perturbation theory (r2SCAN) predicts that chalcopyrite AgGaSe2 [I-42d] has an ε∞ used in AMSET of 7.8. r2SCAN+rVV10 predicts that tetragonal ordered Ta2Se0.5S0.5 [P4mm] has a cell volume per atom of 17.9 Å³ per atom.